transition-state theory on HSE06-D3(BJ)//r²SCAN+rVV10 gives the reaction Zr(NMe2)4 → Zr(NMe2)3* + NMe2* (Zr(NMe2)4 = tetrakis(dimethylamido)zirconium) at a full inhibitor layer of acetic acid (bound by AcOH + OH* → C2H3O2* + H2O; 4.5 per nm²), less one molecule per cell, on hydroxylated m-ZrO2(-111) with 4.5 bridging OH/nm² (1.33 nm² periodic slab, gas held at 10 Pa) (remark: not checked against measurements; from a constrained structure, not a true saddle; with estimated vibrations) a base-10 logarithm of the unimolecular rate constant from the adsorbed state in s⁻¹ at 250 °C of 0.0.

transition-state theory on optB88-vdW//r²SCAN+rVV10 gives the reaction O-[C3H9Si]* + MoCl5 → O-MoCl4* + [C3H9Si]Cl at a full inhibitor layer of (dimethylamino)trimethylsilane (bound by SiMe3(NMe2) + H* → SiC3H9* + C2H7N; 2.5 per nm²), less one molecule per cell, on amorphous Si2N2O surface terminated with 1.7 NH2, 3.4 OH and 3.4 NH groups per nm² (1.18 nm² periodic slab, gas held at 10 Pa) (remark: not checked against measurements; its edge-sharing tetrahedra may be unusually reactive; one patch of a glass that a learned potential made; the slab has a lower form; with estimated vibrations) a base-10 logarithm of the unimolecular rate constant from the adsorbed state in s⁻¹ at 400 °C of -7.2.

transition-state theory on optB88-vdW//r²SCAN+rVV10 predicts that the reaction Mo(NtBu)2(NMe2)2 → Mo(NtBu)2(NMe2)* + NMe2* (Mo(NtBu)2(NMe2)2 = bis(tert-butylimido)bis(dimethylamido)molybdenum) on bare Pt(111) (1.07 nm² cell, gas at 10 Pa) (remark: r2SCAN+rVV10 missed its lab check on sticking probabilities; its electronic state is in doubt; the saddle may be that of another motion) has a base-10 logarithm of the unimolecular rate constant from the adsorbed state in s⁻¹ at 250 °C of 9.9.

transition-state theory on HSE06-D3(BJ)//r²SCAN+rVV10 predicts that the reaction [C4H9S]* + HfCp2Cl2 → Cl* + [C4H9S]Hf(C5H5)2Cl (HfCp2Cl2 = dichlorobis(cyclopentadienyl)hafnium) at a full inhibitor layer of butanethiol (bound by BuSH + OH* → C4H9S* + H2O; 3.3 per nm²), less one molecule per cell, on amorphous HfO2 surface bearing 6.7 OH groups per nm² (1.19 nm² periodic slab, gas held at 10 Pa) (remark: not checked against measurements; from a constrained structure, not a true saddle; one patch of a glass that a learned potential made; the constraint may raise the top; the products lie above the transition state; with estimated vibrations) has a base-10 logarithm of the unimolecular rate constant from the adsorbed state in s⁻¹ at 250 °C of 5.1.

transition-state theory on ωB97M-V//r²SCAN+rVV10 gives the reaction SnCl4 → SnCl3* + Cl* on a-SiO2 in the dried state (surface concentration of free OH: 1.4/nm²) with Si sites that are strained and exposed (1.45 nm² periodic slab, gas held at 10 Pa) (remark: r2SCAN+rVV10 missed its lab check on sticking probabilities; an unconfirmed saddle; one patch of a glass that a learned potential made; the slab has a lower form; with estimated vibrations) a base-10 logarithm of the unimolecular rate constant from the adsorbed state in s⁻¹ at 250 °C of 6.6.

transition-state theory on optB88-vdW//r²SCAN+rVV10 gives the reaction SiMe3(NMe2) → SiMe3* + NMe2* (SiMe3(NMe2) = (dimethylamino)trimethylsilane) on bare Cu(100) slab (1.01 nm² periodic slab, gas held at 10 Pa) (remark: r2SCAN+rVV10 missed its lab check on sticking probabilities; a lower path may exist; with estimated vibrations) a base-10 logarithm of the unimolecular rate constant from the adsorbed state in s⁻¹ at 250 °C of -4.4.

transition-state theory on rev-vdW-DF2//r²SCAN+rVV10 gives the reaction Ru(tmm)(CO)3 → Ru(tmm)(CO)2* + CO (Ru(tmm)(CO)3 = tricarbonyl(trimethylenemethane)ruthenium) at a full inhibitor layer of bis(dimethylamino)dimethylsilane (bound by SiMe2(NMe2)2 + H* → SiC4H12N* + C2H7N; 2.0 per nm²) on β-Si3N4(0001) with 6.0 × 10¹⁴ cm⁻² OH and 6.0 × 10¹⁴ cm⁻² NH (1.50 nm² periodic slab, gas held at 10 Pa) (remark: not checked against measurements; from a constrained structure, not a true saddle; the slab has a lower form; with estimated vibrations) a base-10 logarithm of the unimolecular rate constant from the adsorbed state in s⁻¹ at 250 °C of -23.3.

transition-state theory on optB88-vdW//r²SCAN+rVV10 predicts that the reaction [CHO2]* + HfCp(NMe2)3 → NMe2* + [CHO2]Hf(C5H5)(NMe2)2* (HfCp(NMe2)3 = (cyclopentadienyl)tris(dimethylamido)hafnium) at a full inhibitor layer of HCOOH (bound by HCOOH → CHO2* + ½ H2; 7.4 per nm²) on bare W(110) slab (1.48 nm² periodic slab, gas held at 10 Pa) (remark: not checked against measurements; from a constrained structure, not a true saddle; with estimated vibrations) has a base-10 logarithm of the unimolecular rate constant from the adsorbed state in s⁻¹ at 250 °C of -36.5.

transition-state theory on ωB97M-V//r²SCAN+rVV10 predicts that the reaction Ru(tmm)(CO)3 → Ru(tmm)(CO)2* + CO (Ru(tmm)(CO)3 = tricarbonyl(trimethylenemethane)ruthenium) at a full inhibitor layer of ethanol (bound by EtOH + OH* → C2H5O* + H2O; 4.7 per nm²), less one molecule per cell, on amorphous Ta2O5 surface bearing 4.7 OH groups per nm² (1.27 nm² periodic slab, gas held at 10 Pa) (remark: not checked against measurements; a higher saddle may lie on the way; from a constrained structure, not a true saddle; one patch of a glass that a learned potential made; the constraint may raise the top; the slab has a lower form; with estimated vibrations) has a base-10 logarithm of the unimolecular rate constant from the adsorbed state in s⁻¹ at 250 °C of -21.0.

transition-state theory on rev-vdW-DF2//r²SCAN+rVV10 predicts that the reaction HfCl4 → HfCl3* + Cl* on amorphous MoO3 slab with a surface OH density of 4.1 per nm², modeling the native oxide on molybdenum (1.46 nm² periodic slab, gas held at 10 Pa) (remark: this method missed its lab check on sticking probabilities; an upper limit; from a constrained structure, not a true saddle; one patch of a glass that a learned potential made; with estimated vibrations) has a base-10 logarithm of the unimolecular rate constant from the adsorbed state in s⁻¹ at 250 °C of 10.3.

transition-state theory on rev-vdW-DF2//r²SCAN+rVV10 gives the reaction Hf(NMe2)4 → Hf(NMe2)3* + NMe2* (Hf(NMe2)4 = tetrakis(dimethylamido)hafnium) at a full inhibitor layer of butanoic acid (bound by nPrCOOH → C4H7O2* + ½ H2; 6.3 per nm²), less one molecule per cell, on bare Ru(0001) slab (1.57 nm² periodic slab, gas held at 10 Pa) (remark: not checked against measurements; from a constrained structure, not a true saddle; with estimated vibrations) a base-10 logarithm of the unimolecular rate constant from the adsorbed state in s⁻¹ at 250 °C of -38.8.

transition-state theory on ωB97M-V//r²SCAN+rVV10 predicts that the reaction nPrCOOH → C4H7O2* + H* (nPrCOOH = butanoic acid) on amorphous Al2O3 surface bearing 7.2 OH groups per nm² (1.11 nm² periodic slab, gas held at 10 Pa) (remark: r2SCAN+rVV10 missed its lab check on sticking probabilities; one patch of a glass that a learned potential made; the slab has a lower form) has a base-10 logarithm of the unimolecular rate constant from the adsorbed state in s⁻¹ at 250 °C of 12.7.

transition-state theory on optB88-vdW//r²SCAN+rVV10 predicts that the reaction HfCp(OMe)3 → Hf(C5H5)(OMe)2* + OMe* (HfCp(OMe)3 = (cyclopentadienyl)trimethoxohafnium) on bare Co(0001) slab (0.84 nm² periodic slab, gas held at 10 Pa) (remark: r2SCAN+rVV10 missed its lab check on sticking probabilities; crowded by its periodic images) has a base-10 logarithm of the unimolecular rate constant from the adsorbed state in s⁻¹ at 250 °C of 8.3.

transition-state theory on optB88-vdW//r²SCAN+rVV10 predicts that the reaction Mo(PhEt)2 → Mo(PhEt)* + PhEt* (Mo(PhEt)2 = bis(ethylbenzene)molybdenum) at a full inhibitor layer of butanethiol (bound by BuSH → C4H9S* + ½ H2; 5.6 per nm²), less one molecule per cell, on clean TiN(100) (1.78 nm² periodic slab, gas held at 10 Pa) (remark: not checked against measurements; from a constrained structure, not a true saddle; its electronic state is in doubt; the inhibitors move aside, over an unknown barrier; the reference layer relaxed to a lower form; with estimated vibrations) has a base-10 logarithm of the unimolecular rate constant from the adsorbed state in s⁻¹ at 250 °C of -66.3.

transition-state theory on optB88-vdW//r²SCAN+rVV10 predicts that the reaction Ru(tmm)(CO)3 → C7H5O3Ru* + H* (by C-H scission; Ru(tmm)(CO)3 = tricarbonyl(trimethylenemethane)ruthenium) at a full inhibitor layer of 3-hexyne (bound by hexyne → C6H9* + ½ H2; 3.3 per nm²) on bare Mo(110) (1.54 nm² cell, gas at 10 Pa) (remark: not checked against measurements; with estimated vibrations) has a base-10 logarithm of the unimolecular rate constant from the adsorbed state in s⁻¹ at 250 °C of -12.0.